## the intermediate in the aqueous cleavage of the Si-O bond of Si(CH3)(OH)2-OSiH3 (a cluster model of a low-k organosilicate) by OH⁻, 3 further explicit waters, etchant at 1 mol/L, associative path; at this point: adduct
B3LYP-D4/C-PCM results
Si–O distance to the leaving group: 1.799 Å

## one Pt atom on free-standing graphene with a 555-777 divacancy, at its adsorption site
r2SCAN+rVV10 results
remark: this method missed its lab check
out-of-plane distance from the center plane of the sheet: 1.96 Å